Simulation summary

Formula	Symmetry	Case	Functional	Remark	E − E(C2 order, 50% unlike pairs) [meV atom⁻¹]
In3PAs2	C2	C2 order with 56% unlike pairs	r2SCAN meta-GGA	-	0.923
ZnAl₂P₂I₂	P1	-	HSE06 hybrid DFT	doubtful: it includes the strain energy of another functional's geometry	11.94
Mg₂Cd₂ZnHgTe₆	P1	C2 configuration, 75% heteroatomic pairs	PBE+D3	doubtful: it includes the strain energy of another functional's geometry	0.764